Calculated properties

With RPBE on rescaled PBEsol geometries, we obtain for a large two-dimensional adatom island on the (211) face of W (Im-3m) (unreconstructed, Wulff shape at 0 K from the step along [-111], the step along [01-1] (that of faces tilted towards (111)) and the step along [0-11] (that of faces tilted towards (100))) (remark: the same calculation in r2SCAN+rVV10 missed its lab check; not converged with the slab's thickness or the k-mesh) an island aspect ratio (maximum width/minimum width) of 2.01, a proportion of the island's total edge length in steps running along [-111] of 63 %, a relative contribution to the island's boundary length from step edges along [01-1] (as on surfaces offcut toward (111)) of 18 % and a relative contribution to the island's boundary length from step edges along [0-11] (as on surfaces offcut toward (100)) of 18 %.
With LDA on rescaled PBEsol geometries, we obtain for a large monolayer island on the (111) surface of NiSi2 (fluorite structure, unreconstructed, Wulff shape at 0 K from the A step (close-packed, with a square microfacet), the B step (close-packed, with a triangular microfacet) and the open step along [11-2]) (remark: the same calculation in r2SCAN+rVV10 missed its lab check; not converged with the slab's thickness or the k-mesh) an island aspect ratio (maximum width/minimum width) of 1.15, an A-step share of the island perimeter of 0.0 %, a B-step fraction of the island perimeter of 97 % and an open [11-2] step share of the island perimeter of 3 %.